{"compound": "short-circuited CoSi2(111)/Al0.86B0.14N(0001)/CoSi2(111) capacitor with a wurtzite film and Si-terminated electrodes", "system": "8 cation planes thick, ordered alloy with zigzag chains of the rarer cation, fluorite-type CoSi2 strained to fit the film, abrupt single-domain model, at the interface that the polarization points toward", "method": "r²SCAN+rVV10", "remark": "not checked against measurements; the electrode is strained by up to 7.1%; an electrode reconstructed", "areal density of contacts from the film's Al to the electrode's Si [per nm²]": 5.4, "shortest length of contacts from the film's Al to the electrode's Si [Å]": 2.43, "mean length of contacts from the film's Al to the electrode's Si [Å]": 2.46, "areal density of contacts from the film's Al to the electrode's Co [per nm²]": 5.4, "shortest length of contacts from the film's Al to the electrode's Co [Å]": 2.66, "mean length of contacts from the film's Al to the electrode's Co [Å]": 2.71}